We ran PW91 on a (001)-cut slab of Ru2Al3 (about 7 Å thick, with Cu for the outermost Al) and found that its workfunction is 4.74 eV.

We ran DFT-LDA on a 2D slab of CrMoAs2I2 (remark: doubtful: the cells may differ in a second way, such as a distortion that only some of them made, so their differences needn't come from the stated change) and found that its density of states N(E) averaged over approximately E_F ± 0.4 eV is 0.537 states/eV per atom, its near-E_F spin polarization is 10.74 % and its maximum local spin moment is 2.490 μB.

When TaVWSi6 (space group I4mm) is calculated with GGA-PBEsol, the formation energy per atom is -0.49 eV/atom.

When the (001) Mg2Ag surface (space group I4/mmm) (20.2 Å film) is calculated with r²SCAN+D3(BJ), the workfunction is 3.28 eV.